Calculated properties

Crystal	Space group	System	Functional	Remark	Result
β-gallium oxide	-	Sr_Ga, charge +2, spin 3/2, on the Ga site with 6 O at a mean 2.00 Å, about Cs symmetry, nucleus: O with 2 Ga at 1.87 Å and 1 Sr at 2.34 Å, 3.82 Å from the atom with the most spin	DD-PBE0 on HSE06 geometries	a lower, rearranged state exists; a state with opposed spins is lower; the ground state is unsure; the sign means little, as η is near 1	eQV_zz/h at the ¹⁷O nucleus -7.24 MHz
otherwise clean Si0.5Ge0.5(001)-2×1	-	reaction Cl* + H* → HCl(g) (recombinative desorption) at the two atoms of one dimer (Si-Cl and Si-H), 2.46 nm² cell	r²SCAN+rVV10	one random arrangement of the alloy; the saddle may be that of another motion	transition-state interatomic distance of the Cl–H bond made in the reaction 1.28 Å; transition-state interatomic distance of the Si–H bond broken in the reaction 4.39 Å; transition-state interatomic distance of the Si–Cl bond broken in the reaction 3.47 Å; νi(TS), lower bound 23 cm^-1
Zn diffusion along the symmetric tilt grain boundary of hcp Ru with boundary plane (10-12) and tilt axis [1-210]	-	-	DFT-PBEsol	the same calculation in r2SCAN missed its lab check; may depend on the cell's width	activation energy in the easiest direction minus the bulk value -1.28 eV; difference between grain-boundary and bulk activation energies plus segregation energy (lowest-barrier direction) -1.87 eV
(10-10) surface of β-Si3N4 with NH2 and NH coverages of 4.5 and 4.5 nm⁻²	-	C atom (bonded to 3 H and Ga; C-Ga 2.00 Å; one of 2 alike) of intact adsorbed GaMe3, θ = 0.76 nm⁻²	r²SCAN ΔSCF on r²SCAN+rVV10 geometries	its lab check passed, but had no case like this	binding energy Eb of the carbon 1s level with respect to the vacuum level of the surface without adsorbates (calibrated to one measured line) 287.65 eV
baddeleyite-type hafnium oxide	-	(Ca_Hf + F_i) complex, overall spin moment 0 μB when the defect charge is -1, 1 μB when it is -2	DFT-HSE06	the same atoms are lower as another defect; a lower electronic state was found; it has rearranged away from the named sites; one charge is never the lowest (negative U); such values missed their lab check	ΔE_rel at q = -1, initial geometry q = -2 2.79 eV; electron–phonon coupling strength (Huang–Rhys factor) in charge state -1, from the geometry of charge state -2 50; effective phonon energy ħΩ in charge state -1, along the -1/-2 configuration coordinate 54 meV; effective phonon energy ħΩ in charge state -2, along the -1/-2 configuration coordinate 34 meV
ordered Hf0.5Zr0.5O2	Pc	(Al_Zr + Y_Hf) complex, polar orthorhombic phase, Hf and Zr in alternate (001) planes, charge -1, spin 1/2, about C1 symmetry, nucleus: Al with 6 O at 1.92 to 2.01 Å, part of the defect, 1.92 Å from the atom with the most spin	DD-PBE0 on HSE06 geometries	this charge is never the stable one	²⁷Al quadrupolar coupling constant 3.29 MHz; atomic spin population (Voronoi partitioning) -0.008 electrons
Al3 Ni2	P-3m1	Ag diffusion by exchange with a vacancy, substitutional on the Ni site, paired with a Ni vacancy, chemical potentials limited by the elemental phases or spontaneous vacancy formation, competing compounds neglected	DFT-r2SCAN	this method missed its lab check; the whole cell distorts, so it may depend on the cell's size; an upper bound; diffusion in real samples may be far faster	activation energy of diffusion with equilibrium vacancies, Ni-rich 4.85 eV; activation energy of diffusion with equilibrium vacancies, Al-rich 3.25 eV
sapphire (alumina)	-	Rh_Al, charge -2, spin 1, about C3 symmetry, nucleus: O with 4 Al at 1.84 to 2.00 Å, 4.83 Å from the atom with the most spin, mean of 3 alike	DD-PBE0 on HSE06 geometries	-	a_iso(¹⁷O) -1.25 MHz; axial component of the ¹⁷O hyperfine tensor, (A∥ − A_iso)/2 -0.28 MHz; eQV_zz/h at the ¹⁷O nucleus 3.05 MHz; atomic spin population (Voronoi partitioning) 0.003 electrons
transition state of the gas-phase oxidative addition IrCp + CH4 → IrH(CH3)Cp	-	S = 1 pathway, step 2 of 2	ωB97X-D3(BJ)	-	absolute value of the imaginary frequency 757 cm^-1; Hirshfeld partial charge summed over the first reactant's atoms -0.03 e; spin density summed over the first reactant's atoms 1.82
N-terminated rock-salt TaN(111) / bcc Mo(110) junction	-	bottom-up sequence, lattice matching 5:6 (surface cells), largest strain 0.7%, in-plane rotation of close-packed rows 19° per successive crystal	LAK + Landauer transport	the same calculation in r2SCAN missed its lab check on sharp joins of pure metals; an idealized interface; a form of nearly equal energy has another resistance; a layer is distorted or partly rebuilt	ASR (area-specific resistance) 2.52 fΩ m²; Landauer G/A 0.3066 ×10¹⁵ S/m²
Pca2₁ ZrO2 with 6.25% Er on cation sites, compensated by vacancies on 1.56% of O sites	-	epitaxially strained to the (001) plane of the polar phase at 0% biaxial strain, in its own lowest-energy orientation, single Zr30Er2O63 SQS	HSE06 on r²SCAN+rVV10 geometries	not checked against measurements; 4f levels left out	calculated band-gap energy (counting any defect levels) 4.83 eV
aqueous Si-O bond scission in Si(NH2)2(OH)-OSiH3, a silicon oxynitride cluster, by HF in the presence of H3PO4	-	3 more waters included explicitly, 1 mol dm⁻³ etchant with its components already associated, proceeds associatively	LC-ωPBE-D3(BJ)/SMD//B3LYP-D4	this method missed its lab check	ΔG of adduct intermediate IM4 with respect to the separate reactants at 25 °C -76.8 kJ mol⁻¹; free energy of intermediate 5 (adduct) at 25 °C with respect to the separated reactants -68.1 kJ mol⁻¹; ΔG(TS6, Si–O cleavage) vs. separated reactants at 25 °C -38.1 kJ mol⁻¹; ΔGPC relative to isolated reactants (T = 25 °C) -74.2 kJ mol⁻¹